Computed values

With rev-vdW-DF2//r²SCAN+rVV10, we obtain for the reaction O-H* + RuCpEt(CO)2 → O-Ru(C5H5)(CO)2* + C2H6 (first ligand exchange) on α-cristobalite SiO2(101) with 4.9 single silanols per nm² (1.63 nm² cell) (remark: not checked against measurements) an E$_{ads}$ before reaction (negative = bound) of -0.61 eV, an energy change on going from the separated reactants to the separated products of -0.61 eV, a reaction energy at the most stable site found, from separated reactants to separated products of -0.67 eV, an E$_{rxn}$ with the gaseous product still adsorbed, relative to the separated reactants of -0.79 eV and a ΔE$_{des}$ of the gaseous product of 0.18 eV.

Calculations on an O atom (bonded to 1 In and 2 Ga; 3.51 Å from the defect) at an O vacancy (charge 0; the missing O was bonded to 2 In and 2 Zn; nearest metals In at 1.4 Å, Zn at 1.8 Å, In at 2.4 Å, Zn at 2.8 Å and In at 3.8 Å) in InGaZnO$_{4}$ in the amorphous phase with LAK on r²SCAN geometries (remark: such values missed their lab check; a learned potential made the glass) yield a ¹⁷O quadrupole coupling constant (C_Q) of 5.22 MHz.

Calculations on the reaction Ru(cymene)* → Ru* + cymene* on Ru(0001) (cymene: p-cymene) with harmonic transition-state theory on r²SCAN+rVV10//rev-vdW-DF2 (remark: the same calculation in rev-vdW-DF2 missed its lab check on barriers; the saddle has no imaginary mode on a rigid slab) yield a lg(k$_{fwd}$/s⁻¹) at 200 °C of 5.6, a lg(k$_{fwd}$/s⁻¹) at 300 °C of 6.6, a lg(k$_{fwd}$/s⁻¹) at 400 °C of 7.4 and a log10 of the reverse reaction rate per site in s⁻¹ at unit coverages and 300 °C of 3.2.

Calculations on Ta(NMe2)5 adsorbed on fluorinated monoclinic HfO2(001), with 7.6 bridging F per nm² (associative (non-dissociative) adsorption at 0.95 nm⁻²) with r²SCAN+rVV10 (remark: one of several forms of this termination; the surface is metastable, as it has a lower form) yield a shortest adsorbate–surface Ta–F distance of 2.33 angstrom, a shortest adsorbate–surface N–Hf distance of 2.30 angstrom, a maximum change in Ta–N bond length upon adsorption of 0.310 angstrom, a maximum change in C–N bond length upon adsorption of 0.037 angstrom and a maximum change in C–H bond length upon adsorption of -0.017 angstrom.

Calculations on Sc at the Al position in sapphire (aluminum oxide) (defect conc. 1E20/cm³, charge 0) with r²SCAN + T-matrix and Boltzmann transport (remark: this method missed its lab check) yield an average phonon-defect scattering rate at 2 THz due to force-constant changes only of 0.16 ns⁻¹, an average phonon-defect scattering rate at 3 THz due to force-constant changes only of 0.85 ns⁻¹, an average phonon-defect scattering rate at 4 THz due to force-constant changes only of 3.0 ns⁻¹, an average phonon-defect scattering rate at 6 THz due to force-constant changes only of 30 ns⁻¹, an average phonon-defect scattering rate at 8 THz due to force-constant changes only of 79 ns⁻¹ and an average phonon-defect scattering rate at 12 THz due to force-constant changes only of 75 ns⁻¹.

Calculations on the second intermediate in the aqueous cleavage of the Si-N bond of Si(NH2)2F-NHSiH3 (a cluster model of silicon nitride) by water (6 further explicit waters, in pure water, associative path; at this point: adduct) with ωB97M-V/SMD//B3LYP-D4 yield a Wiberg bond order (WBO) of the silicon–nitrogen bond to the leaving group of 0.79, an IAO partial charge of the central Si of 1.81 e, an IAO partial charge of the leaving nitrogen atom of -1.18 e and a WBI(Si–O, new bond) of 0.42.

Calculations on [Ti(C$_{9}$H$_{6}$NO)(OH)$_{3}$(H$_{2}$O)](aq) (distorted octahedral, singlet, ligand bound by 1 phenolic O and 1 ring N; ligand, in any protonation state: 8-hydroxyquinolinate) with ωB97M-V/SMD//B3LYP-D4 with no outer waters yield a Wiberg bond order from Ti to the ligand's phenolic O of 0.59, a Ti–ligand Wiberg bond order (ring N donor) of 0.32, a lowest Ti–OH WBI of 0.89, a largest Ti–O(hydroxo) Wiberg bond index of 0.95 and a Ti–OH2 Wiberg bond index of 0.21.

Calculations on S at the O position in cubic yttria with hybrid DFT (HSE06) (remark: the host's gap may be too narrow) yield a transition level ε(+4/+2) measured from the VBM of 1.04 eV, a transition level ε(+4/+2) measured down from the CBM of 4.61 eV, a transition level ε(+2/0) measured from the VBM of 1.73 eV and a transition level ε(+2/0) measured down from the CBM of 3.92 eV.

With hybrid DFT (HSE06), we obtain for I at the S position in 2H-molybdenum disulphide [P6$_{3}$/mmc] (remark: this method missed its lab check) a transition level ε(+1/0) measured from the VBM of 0.93 eV and a transition level ε(+1/0) measured down from the CBM of 0.51 eV.

With scalar-relativistic r²SCAN, we obtain for an isolated pair of neutral Cs and Re atoms (lowest electronic state found, spin-unrestricted) a number of excess majority-spin electrons at a distance of 1 Å of 0.00, a number of excess majority-spin electrons at a distance of 1.1 Å of 0.00, a number of excess majority-spin electrons at a distance of 1.2 Å of 2, a number of excess majority-spin electrons at a distance of 1.3 Å of 2, a number of excess majority-spin electrons at a distance of 1.4 Å of 2 and a number of excess majority-spin electrons at a distance of 1.5 Å of 2.

Calculations on MoOBr$_{4}$/Mo(321) with r²SCAN+rVV10//rev-vdW-DF2 (remark: the same calculation in rev-vdW-DF2 missed its lab check on binding energies; some starts fell apart, so it may be short-lived) yield a free energy of adsorption with harmonic vibrational contributions at 200 °C and 10 Pa of -5.97 eV, a free energy of adsorption with harmonic vibrational contributions at 300 °C and 10 Pa of -5.69 eV and a free energy of adsorption with harmonic vibrational contributions at 400 °C and 10 Pa of -5.42 eV.

With one-shot HSE06 on r²SCAN+rVV10 orbitals and geometries, we obtain for a Pca2_1 Hf$_{0.5}$Zr$_{0.5}$O$_{2}$ (011) slab in vacuum (8 cation layers) (polar axis c, Hf and Zr in alternate planes, with 1 × (3 O replaced by 2 N) on each face per 37 Å² cell) (remark: not checked against measurements; includes the effect of the field from its faces' net charge; rough, as the bare film leaves this phase) a substitution energy relative to the bare film per 3 O replaced with 2 N, with NH$_{3}$ as reactant and H$_{2}$O as product (negative if favourable) of 4.558 eV.

With transition-state theory on rev-vdW-DF2//r²SCAN+rVV10, we obtain for the reaction Hacac → acac* + H* (by O-H scission, with the H going to the surface's N; Hacac = acetylacetone (enol)) on bare (100) face of TiN (A = 1.16 nm², P = 10 Pa) (remark: this method missed its lab check on sticking probabilities; a structure isn't fully relaxed) an Arrhenius activation energy at 250 °C, relative to the adsorbed state of 0.69 eV, a base-10 logarithm of the unimolecular rate constant from the adsorbed state in s⁻¹ at 250 °C of 7.8, a log10 of the reverse rate constant in s⁻¹ at 250 °C of 10.8 and a log10 of the forward rate per site in s⁻¹ at 250 °C, ignoring the reverse reaction of 4.4.

With LAK + Boltzmann transport with a constant mean free path, we obtain for SrPdSi [P2$_{1}$3] (relaxed using the r2SCAN functional) (remark: the same calculation in r2SCAN missed its lab check) an ordinary Hall coefficient R$_{0}$ in the weak-field limit at 295 K (negative for electron-like carriers) of 11.8 ×10⁻¹⁰ m³/C.

With HSE06 on r²SCAN+rVV10 geometries, we obtain for layered hexagonal phase of ZnO with a calcium cation fraction of 50%, constrained to stay flat (fully relaxed Zn$_{24}$Ca$_{24}$O$_{48}$ supercell, one special quasi-random structure) (remark: not checked against measurements) an E − E$_{wz}$ of 33.4 meV per formula unit.

Calculations on polar orthorhombic (Pca21) Hf0.5Zr0.5O2 with Ge on 6.25% of the cation sites ((111) film at +1% biaxial strain, one quasi-random Hf15Zr15Ge2O64 cell, single domain, axis 1 the long one and 3 along the polarization as counted from fluorite) with DFT (r2SCAN) (remark: not checked against measurements) yield an elastic stiffness coefficient c11 (Voigt notation) of 228 GPa, an elastic stiffness coefficient c22 (Voigt notation) of 371 GPa, an elastic stiffness coefficient c33 (Voigt notation) of 370 GPa, an elastic stiffness coefficient c23 (Voigt notation) of 124 GPa, an elastic stiffness coefficient c13 (Voigt notation) of 55 GPa and an elastic stiffness coefficient c12 (Voigt notation) of 90 GPa.